oxygen-vacancy–nitrogen complex near the interface of an amorphous SiO2 film on amorphous InGaZnO4, 2.2 Å into the amorphous InGaZnO4 from interface 2 / TASK (remark: one site in one model; a metastable level in HSE06; the glass itself may hold the carrier; the defect moves or rebonds away from this site; includes a wider rearrangement of the stack; an unsure charge correction; the same calculation in HSE06 missed its lab check) / Et − Ev (+3/+2), a-InGaZnO4 1.78 eV